a-InGaZnO₄ at a low density of 5.24 g/cm³, Ga atom (with a share of the trapped electrons; neighbours O at 1.91, 1.92 and 1.94 Å; nearest metal Zn at 2.51 Å; 1.72 Å from the defect) at an O vacancy holding one H (charge -1; as H on metal; the missing O was bonded to 1 Ga and 2 Zn; nearest metals Zn at 1.6 Å, Ga at 1.7 Å, Zn at 2.1 Å, Zn at 2.8 Å and Zn at 3.7 Å) by r2SCAN ΔSCF (remark: not checked against measurements; a learned potential made the glass; it may ionize in a larger cell; metals trap two of the electrons, and in HSE06 such forms are almost never as stable as charge +1; without the cell's charged background, about 0.2 eV higher per unit of positive charge) → Ga 2p core-level binding energy shift relative to the Ga average in the defect-free film -0.71 eV
zinc-blende GaAs [F-43m], N on As's site next to O on As's site, charge +1, atom: Ga with 1 N at 1.97 Å and 2 As at 2.45 Å, 2.0 Å from the defect by r2SCAN ΔSCF (remark: such values missed their lab check, which had only other elements; one k-point can split like atoms by about 0.3 eV) → Ga 2p core-level shift relative to the perfect crystal 1.06 eV, initial-state component of the gallium 2p XPS chemical shift, referenced to the defect-free host 0.97 eV, screening contribution to the Ga 2p binding-energy shift with respect to the pristine crystal 0.09 eV
a-In–Ga–Zn–O with cation ratio In:Ga:Zn = 1:4:1, Ga atom (with a share of the trapped electrons; neighbours O at 1.86, 1.88 and 1.90 Å; nearest metal Ga at 2.52 Å; 1.61 Å from the defect) at an O vacancy (charge 0; the missing O was bonded to 3 Ga; nearest metals Ga at 1.6 Å, Ga at 1.7 Å, Ga at 2.4 Å, Ga at 2.8 Å and Ga at 3.2 Å) by LAK ΔSCF on r2SCAN geometries (remark: not checked against measurements; a learned potential made the glass) → Ga 2p core-level binding energy shift relative to the Ga average in the defect-free film -0.17 eV
amorphous In-Ga-Zn oxide (In:Ga:Zn = 2:1:2), random atom, defect-free by r2SCAN ΔSCF (remark: not checked against measurements; a learned potential made the glass) → Ga 2p BE shift vs. the defect-free film's Ga mean (average of 8 sites) -0.05 eV, lowest Ga 2p core-level shift among 8 sites, relative to the mean Ga 2p binding energy of the defect-free film -0.27 eV, Ga 2p core-level shift (CLS) from the mean Ga 2p BE of the defect-free film, maximum across 8 sites 0.28 eV, 1-standard-deviation spread of the Ga 2p XPS chemical shift over 8 sites 0.18 eV, In 3d BE shift vs. the defect-free film's In mean (average of 8 sites) -0.05 eV, lowest In 3d core-level shift among 8 sites, relative to the mean In 3d binding energy of the defect-free film -0.40 eV
a-In–Ga–Zn–O with cation ratio In:Ga:Zn = 1:3:6, nearest metal to an H on metal at an O vacancy holding one H (charge -1; with two electrons trapped on metals) by LAK ΔSCF on r2SCAN geometries (remark: not checked against measurements; a learned potential made the glass; without the cell's charged background, about 0.2 eV higher per unit of positive charge; some sites may ionize in a larger cell; most sites are probably less stable than at charge +1) → Ga 2p ⟨ΔEb⟩ over 6 Ga sites (zero at the mean Ga binding energy of the film without defects) 0.17 eV, Ga 2p XPS binding-energy shift from the element's average in the defect-free film (lowest of 6 sites occupied by Ga) -0.27 eV, maximum ΔEB(Ga 2p) over 6 Ga-occupied sites, referenced to the mean for Ga in the defect-free film 0.50 eV
a-In–Ga–Zn–O with cation ratio In:Ga:Zn = 1:2:1, Ga atom (neighbours O at 1.85, 1.86, 1.88 and 2.28 Å; H at 1.66 Å; nearest metal Ga at 2.87 Å; 1.66 Å from the defect) at an O vacancy holding two H (charge 0; as two H on metals; the missing O was bonded to 1 In, 2 Ga and 1 Zn; nearest metals Zn at 1.9 Å, Ga at 2.0 Å, In at 2.2 Å, Ga at 3.0 Å and Ga at 3.2 Å) by HSE06 ΔSCF on r2SCAN geometries (remark: not checked against measurements; a learned potential made the glass; includes a lasting rearrangement of the glass) → Ga 2p core-level binding energy shift relative to the Ga average in the defect-free film -0.25 eV
β-Ga₂O₃ [C2/m, no. 12], N–Sn defect pair (NO–SnGa), charge 0, on the O site with 4 Ga at 1.87 to 2.07 Å and the Ga site with 6 O at 1.94 to 2.07 Å, atom: Ga with 5 O at 1.93 to 2.24 Å and 1 N at 1.96 Å, 2.0 Å from the defect by PBEsol ΔSCF on r2SCAN geometries (remark: such values missed their lab check, which had only other elements) → Ga 2p core-level shift relative to the same site in the perfect crystal -0.27 eV, Ga 2p core-level binding energy shift relative to the average over Ga sites in the perfect crystal -0.33 eV
wurtzite GaN [P63mc], interstitial H, charge +1, atom: Ga with 4 N at 1.88 to 2.43 Å and 1 H at 1.91 Å, 1.9 Å from the defect by r2SCAN ΔSCF (remark: such values missed their lab check, which had only other elements) → Ga 2p core-level shift relative to the perfect crystal 1.19 eV, initial-state component of the gallium 2p XPS chemical shift, referenced to the defect-free host 1.31 eV, screening contribution to the Ga 2p binding-energy shift with respect to the pristine crystal -0.12 eV